Computed values

formula & space group & case & method & remark & surface energy per unit area [J m-2] \\
\hline
Li3 O8 Sc5(001) slab & P-4m2, tetragonal & - & DFT-r2SCAN & - & 1.11 \\
zinc-blende HgTe(210) slab & - & - & r²SCAN+rVV10 & - & 0.35 \\
Sr3MgZn3 & Cmcm & (001) surface & DFT-r2SCAN & - & 0.53 \\
Hf2Ti3C4 & C2/m & (201) surface & DFT-r2SCAN & - & 2.51 \\
Ba8 In8 O19(201) slab & Cm, monoclinic & - & DFT-r2SCAN & may be polar & 0.94 \\
BaSrZrSnO6 & F-43m & (210) surface & DFT-r2SCAN & may be polar & 1.55 \\
Al2 Cu2 S3 Te1(101) slab & C2, monoclinic & - & DFT-r2SCAN & - & 0.53 \\
Be1 O4 Rh2(011) slab & Pnma, orthorhombic & - & r²SCAN+U & may be polar & 1.99 \\
Ag1 Te2 Tm1(10-13) slab & P-3m1, trigonal & - & r²SCAN+rVV10 & - & 0.56 \\
Mg1 Pd12 Zr3(114) slab & P4/mmm, tetragonal & - & DFT-r2SCAN & - & 1.75 \\
Ag1 Sb2 Y1(001) slab & P4/nmm, tetragonal & - & DFT-r2SCAN & - & 0.70 \\
K2 O7 Sn3(100) slab & Pnma, orthorhombic & - & DFT-r2SCAN & - & 0.82 \\
Pt2 Sc1 Si1(110) slab & Cmcm, orthorhombic & - & DFT-r2SCAN & - & 1.82 \\
As1 Cd1 P1 Si1(012) slab & I2_12_12_1, orthorhombic & - & DFT-r2SCAN & - & 0.72 \\
HfTi5C3 & C2/m & (10-1) surface & DFT-r2SCAN & - & 2.57 \\
As2 Cu1 Ga3 Te2(101) slab & C2, monoclinic & - & r²SCAN+rVV10 & - & 0.61 \\
Cu1 Pr2 Si2(112) slab & C2/m, monoclinic & - & DFT-r2SCAN & - & 1.05 \\
ordered inverse spinel Zn2SnO4(110) slab & P4_122, tetragonal & - & DFT-r2SCAN & - & 1.21 \\
Bi4 Ca3(120) slab & Fdd2, orthorhombic & - & DFT-r2SCAN & - & 0.49 \\
Ni3 Si1(221) slab & Pm-3n, cubic & without spin polarization & DFT-r2SCAN & - & 1.63 \\
Mn4Al11 & P-1 & (02-1) surface & DFT-r2SCAN & - & 1.54 \\
RbCd4P3 & R-3m & (0001) surface & DFT-r2SCAN & - & 0.42 \\
Nd2Pt8Si & Amm2 & (131) surface & DFT-r2SCAN & - & 1.67 \\
Al4 Sc1 V2(001) slab & I4/mmm, tetragonal & - & DFT-r2SCAN & - & 1.92 \\